With HSE06 on r2SCAN+rVV10 geometries, we obtain for an unsupported (100) nanosheet comprising 6 cationic layers of orthorhombic Pca21-ZrO2 (c as the polar axis, uptake of 4 H2O per surface in a 26 Å² cell) (remark: this method missed its lab check; some molecules are loosely bound and turn easily; sensitive to the arrangement of H; the k-mesh can miss a band edge) an ionization energy (IE) from the bulk VBM to the higher of the two faces' vacuum levels of 8.05 eV and an ionisation potential from the bulk valence band maximum at the lower-vacuum-level face of 6.48 eV.